Computed values

compound & symmetry & system & theory & remark & result \\
\hline
monoclinic Ni(H$_2$PO$_4$)$_2$·2H$_2$O & P2$_1$/c & - & r2SCAN+U+rVV10 & - & average on-site harmonic force constant for nickel 197 N/m; average on-site harmonic force constant for hydrogen 224 N/m; average on-site harmonic force constant for phosphorus 1053 N/m; average on-site harmonic force constant for oxygen 446 N/m \\
stannite CuZn$_2$GaSe$_4$ & I-42m & - & DFT (r2SCAN) & signs depend on the cell's orientation & optical-phonon contribution to the Pockels tensor element r$_{63}$ -0.47 pm/V; optical-phonon contribution to the Pockels tensor element r$_{41}$ -0.33 pm/V \\
hexagonal AuAlS$_2$ & P6$_3$/mmc & for T = 600 K & DFT (r2SCAN) & - & frequency at 50% cumulative lattice thermal conductivity 72 cm^-1; frequency at 90% cumulative lattice thermal conductivity 206 cm^-1 \\
LaSc3(BO3)4 & C2/c & at 600 K & DFT (r2SCAN) & - & cutoff frequency for 50% of the phonon heat transport in 100 nm grains 112 cm^-1; cutoff frequency for 90% of the phonon heat transport in 100 nm grains 412 cm^-1 \\